Simulation summary

Formula  Symmetry  Case  Theory  Density of electronic states g(E) within roughly 0.4 eV on either side of the Fermi level [states/eV per atom]
trigonal titanium palladium germanide TiPdGe  P31m  Nb(Ti), 1 in 9  BEEF-vdW  0.646
orthorhombic intermetallic La2Ni2Zn  Immm  V(Zn)⁰, 30-atom cell  r²SCAN  0.777